amorphous form of InGaZnO₄, In atom (neighbours O at 2.07, 2.07, 2.08, 2.17 and 2.38 Å; nearest metal In at 3.20 Å; 3.88 Å from the defect) at interstitial H (charge 0; as H on metal; nearest metals Zn at 1.7 Å, Zn at 2.0 Å, Ga at 2.7 Å, Zn at 2.9 Å and In at 3.2 Å) / DFT-r2SCAN (remark: a learned potential made the glass; this form is never the stable one in HSE06) / net s spin on the atom (in its PAW sphere) -0.001 electrons / net p spin on the atom (in its PAW sphere) -0.001 electrons / net d spin on the atom (in its PAW sphere) 0.000 electrons